Simulation summary

Crystal	Space group	Method	Hyperbolic bandwidth [eV]	Mean imaginary dielectric constant ε₂ due to interband transitions at wavelengths of 800 to 2500 nm
V2Ni6Rh	C2/m	r²SCAN	0.00	62